Simulation summary

an O vacancy near the interface of SiO2 on Si0.25Ge0.75(001) at its own lattice constant (d = 3.1 Å from interface 1 into a-SiO2, local coordination 2 × Si) was studied in TASK (remark: one site in one model; one charge is only metastable; not converged with the cell's size; the same calculation in HSE06 missed its lab check), where its (+2/+1) charge transition level above the VBM of Si0.25Ge0.75 equals -1.05 eV, its (+2/0) charge transition level above the VBM of Si0.25Ge0.75 equals -1.94 eV and its (+1/0) charge transition level above the VBM of Si0.25Ge0.75 equals -2.83 eV.